First-principles data

Calculations on Bi2Cd2K [P4/nmm, no. 129] with r²SCAN+rVV10 yield a G of 11 GPa and a Young's modulus E of 31 GPa. Calculations on 2H-LiTaS2 [P63/mmc] with r²SCAN+rVV10 yield a D_calc of 6.75 g cm⁻³, a decomposition energy (negative if stable) of -55 meV atom⁻¹ and an E_coh per atom of 5.49 eV atom⁻¹. Calculations on the (103) Zn2AgCu surface [P4/mmm, no. 123] with r2SCAN yield a workfunction of 4.5 eV. With r2SCAN, we obtain for Bi2Ge3O9 [P63/m, no. 176] a highest Γ-point phonon frequency without LO–TO splitting of 888 cm-1, a strength of the most intense infrared absorption line from 770 to 1250 cm⁻¹, normalised to the whole-spectrum total of 23 %, an IR intensity of the strongest mode between 770 and 1250 cm⁻¹ of 2515 km/mol per formula unit, a total IR intensity per unit volume between 770 and 1250 cm⁻¹ of 14.49 km/mol per Å³ and a frequency of the strongest IR mode between 770 and 1250 cm⁻¹ of 783 cm-1. Calculations on Sn3La10Te3 [P-62m, no. 189] with r2SCAN yield a maximum local magnetic moment of 0.29 μ_B, a magnetization of 0.07 T, an abs((N_↑ − N_↓)/(N_↑ + N_↓)) at E_F of 9 % and a ferromagnetic stabilization energy relative to the lowest competing magnetic order of 5 meV per magnetic atom. Calculations on Hf2ThN4 [Pnma, no. 62] with HSE06 yield an E_f of -1.7 eV atom⁻¹. Calculations on brownmillerite In2Sr2O5 [Ima2, no. 46] with r2SCAN yield an E_f of -2.4 eV atom⁻¹. With r²SCAN+rVV10, we obtain for the (10-11) surface of PaSc [P-6m2] a surface energy γ of 1.7 J m⁻². Calculations on Ni3ZnB2 [C2/m] with r2SCAN yield a G of 94 GPa and a Young's modulus E of 247 GPa. With r²SCAN+rVV10, we obtain for the (010) CdHg2Te3 surface [Cc, no. 9] a surface energy γ of 0.3 J m⁻². Calculations on the (11-20) Ti5BSb3 surface [P63/mcm, no. 193] with r2SCAN yield a workfunction of 4.3 eV. Calculations on the (010) surface of Mn3FeGe2 [Amm2] with r²SCAN+rVV10 yield a workfunction of 4.4 eV.